* ScGa3N4 (space group Cm): r2SCAN meta-GGA 1D u_rms(Sc) at 298 K 0.064 Å, 1D u_rms(Ga) at 298 K 0.062 Å, 1D u_rms(N) at 298 K 0.068 Å
* α-trimagnesium diantimonide: revTPSS calculated band gap E_g 0.27 eV [measured: band gap 0.82 eV (α, 298 K)]
* K3AuS2 (space group R-3c), 197Au Mössbauer spectrum: r2SCAN+rVV10 quadrupolar splitting for Au -6.50 mm/s, electric field gradient (EFG) V_zz at gold nuclei -61.3 ×10²¹ V/m², η_Q(Au) 0.00
* Rb3Pr2BiS6 (space group C2/m): r2SCAN+rVV10 (remark: 4f levels left out) bandgap calculated with spin–orbit coupling (SOC) 2.65 eV, calculated direct band gap with SOC 2.67 eV
* Mg₆ZrO₈ (space group Fm3̄m), Zr-site Nb: r2SCAN with HSE06 band edges (remark: The perfect crystal gains by a distortion that a defect or a carrier set off in another calculation, so it is probably unstable at 0 K, and these numbers are for the undistorted form) ZPL energy for hole capture by the 0 charge state 4.50 eV
* SrCuSi (space group P6̄m2): r2SCAN meta-GGA luminous transmittance of a 10 nm thick film 39 %
* AgMgP2O7 (space group C2): r2SCAN meta-GGA rms displacement u_rms of Ag along [100] at T = 298 K 0.109 Å, rms displacement u_rms of Ag along [010] at T = 298 K 0.069 Å, root-mean-square displacement of silver along the c axis at 298 K 0.122 Å, rms displacement u_rms of Mg along [100] at T = 298 K 0.091 Å, rms displacement u_rms of Mg along [010] at T = 298 K 0.071 Å, root-mean-square displacement of magnesium along the c axis at 298 K 0.087 Å
* PbC₁₂N₄H₁₀Cl₂ (space group P1̄): r2SCAN + spin-orbit coupling undoped conductivity σ divided by scattering time τ at 900 K 3e-05 ×10¹⁸ per Ω m s
* Mg₂Fe₃Ge (space group P6₃/mmc): r2SCAN + spin-orbit coupling Fe orbital magnetic moment (spin quantization axis along c) 0.048 Bohr magnetons, orbital magnetic moment of iron with spins along the a axis 0.061 Bohr magnetons
* PbSb2O6-type calcium metaantimonate (space group P3̄1m), Sb-site W, at the chemical potential limit most favorable to the defect: r2SCAN with HSE06 band edges formation energy with the Fermi level at midgap 0.23 eV
* IrPt₃Si₄ (space group Pm), 193Ir Mössbauer effect: r2SCAN meta-GGA quadrupolar splitting for Ir -1.16 mm/s, electric field gradient (EFG) V_zz at iridium nuclei -7.47 ×10²¹ V/m², η_Q(Ir) 0.24
* Nb₂IrPd (space group P4/mmm), 193Ir Mössbauer effect: r2SCAN meta-GGA quadrupolar splitting for Ir -0.71 mm/s, electric field gradient (EFG) V_zz at iridium nuclei -4.62 ×10²¹ V/m², η_Q(Ir) 0.00
* La₂PtZn₂ (space group C2/m): r2SCAN meta-GGA electric field gradient (EFG) V_zz at platinum nuclei 32.1 ×10²¹ V/m², η_Q(Pt) 0.73
* LuMn₄Al₈ (space group I4/mmm): r2SCAN + spin-orbit coupling magneto-crystalline anisotropy energy density K_MCA -0.22 MJ/m³, magnetocrystalline anisotropy energy -0.067 meV per magnetic atom
* Ni₅RhZn₄ (space group P4/mmm): r2SCAN + spin-orbit coupling magneto-crystalline anisotropy energy density K_MCA 0.93 MJ/m³, magnetocrystalline anisotropy energy 0.23 meV per magnetic atom
* WFe₅Pt₆ (space group Cmmm): r2SCAN + spin-orbit coupling orbital magnetic moment of tungsten with spins along the a axis -0.045 Bohr magnetons, W orbital magnetic moment (spin quantization axis along c) 0.004 Bohr magnetons
* Ti₂Mn₃Ge (space group P6₃/mmc): r2SCAN + spin-orbit coupling Mn orbital magnetic moment (spin quantization axis along c) 0.010 Bohr magnetons, orbital magnetic moment of titanium with spins along the a axis -0.012 Bohr magnetons, orbital magnetic moment of manganese with spins along the a axis 0.009 Bohr magnetons
* junction between AlₓGa₁₋ₓSb (x = 0.3125) and In₀.₁₈₇₅Al₀.₈₁₂₅As₀.₅₆₂₅Sb₀.₄₃₇₅ on GaSb(001): HSE06 + spin-orbit coupling CBO (In₀.₁₈₇₅Al₀.₈₁₂₅As₀.₅₆₂₅Sb₀.₄₃₇₅ relative to Al₀.₃₁₂₅Ga₀.₆₈₇₅Sb) -0.036 eV
* La6N4Te (space group Cmcm): r2SCAN meta-GGA η_Q(Te) 0.14
* VNi₆Pt₂ (space group C2/m): r2SCAN + spin-orbit coupling orbital moment per V atom for M ∥ [0.22 0 1] -0.013 Bohr magnetons, orbital moment per Pt atom for M ∥ [0.22 0 1] 0.045 Bohr magnetons, orbital magnetic moment of vanadium with spins along the b axis -0.014 Bohr magnetons, orbital magnetic moment of platinum with spins along the b axis 0.047 Bohr magnetons
* Sc₄FeRh₃ (space group I4/mmm): r2SCAN meta-GGA net spin moment 0.00 μB/atom
* Ti3VFe2 (space group P4/mmm): r2SCAN meta-GGA saturation magnetisation μ_0M_s 0.047 T, P(E_F) -11 %
* LiPrO₂ (space group P2₁/c): r2SCAN meta-GGA polaron mass for electrons 3.8 m0
* Fe₃Rh₂Ir₃ (space group Pmmm): r2SCAN + spin-orbit coupling orbital magnetic moment of rhodium with spins along the b axis 0.012 Bohr magnetons
* Fe₆Pd₅Pt (space group Immm): r2SCAN meta-GGA electric field gradient (EFG) V_zz at platinum nuclei 2.65 ×10²¹ V/m², η_Q(Pt) 0.40
* CsHg(CO₃)₂ (space group C2/c): r2SCAN meta-GGA occupied Cs 5p band center relative to the valence band maximum -5.78 eV, occupied Hg 5d band center relative to the valence band maximum -5.55 eV, occupied C 2p band center relative to the valence band maximum -5.88 eV
* Ba₂MgRuO₆ (space group Fm3̄m): HSE06 hybrid DFT calculated band gap E_g 0.82 eV
* MnGeO₄ (space group Cmmm): r2SCAN+U largest gap in the vibrational density of states (VDOS) 32 cm^-1
* FePd2Pt (space group P4/mmm): r2SCAN meta-GGA η_Q(Pd) 0.19
* Y₂RhAuIn₄ (space group Amm2): r2SCAN meta-GGA electric field gradient (EFG) V_zz at gold nuclei 13.6 ×10²¹ V/m², η_Q(Au) 0.41, abs(C_Q) for Au 180 MHz, max. NQR freq. (Au) 92.6 MHz
* Sc3CoRh2 (space group P4/mmm): r2SCAN meta-GGA stiffness matrix element C33 181 GPa
* Ti₃Co₄Ge₄ (space group Immm): r2SCAN + spin-orbit coupling orbital moment per Co atom for M ∥ [0 0.86 1] 0.043 Bohr magnetons, orbital moment per Co atom for M ∥ [0 1 −0.23] 0.046 Bohr magnetons